DFT results

| compound | space group | functional | remark | result |
|---|---|---|---|---|
| scandium indium selenide (Sc₄In₃Se) | Cmmm, #65 | HSE06 | doubtful: it includes the strain energy of another functional's geometry | energy of formation -0.63 eV/atom |
| NbTl₂Br₄I₂ | I4/mmm, #139 | SOGGA | - | energy of formation -0.86 eV/atom |
| C₂H₁₄F₄O₅SeZr | P-1, #2 | HSE06+D3(BJ) | - | calculated band gap 6.43 eV |
| titanium telluride (Ti₂Te) | P6₃/mmc, #194 | GGA-PBEsol | - | elastic constant C33 226.1 GPa; elastic constant C44 78.05 GPa; Poisson's ratio (Hill average) 0.252; longitudinal speed of sound in a polycrystal 5.409 km/s; transverse speed of sound in a polycrystal 3.114 km/s; elastic Debye temperature 383.1 K |